crystal & system & functional & remark & stable charge state (EF at VBM of monoclinic HfO2) [e] & stable charge with the Fermi level at the CBM of monoclinic HfO2 [e] \\
\hline
an O vacancy with 2 La in place of 2 Hf beside it near the interface of monoclinic HfO2(001) on amorphous SiO2 & 0.7 Å into the monoclinic HfO2 from interface 1 & r²SCAN & one site in one model; shallow levels aren't counted & 0.00 & -1 \\